Simulation summary

Formula & Case & Functional & Remark & Ti-C distance in the transition state (breaking bond) [Å] & Magnitude of the transition state's imaginary frequency (rigid slab) [cm-1] & Net Bader charge on the adsorbate in the transition state [e] & Zero-point correction to the forward barrier [eV] \\
\hline
reaction Ti(CH3)2Cp2* → Ti(CH3)Cp2* + CH3* on Si-terminated C54-TiSi2(111) precovered with 3.9 N(CH3)2 per nm² & slab area 1.82 × 10⁻¹⁴ cm² per cell & rev-vdW-DF2 & the search may have missed a lower arrangement of the layer & 2.58 & 487 & -0.16 & -0.01 \\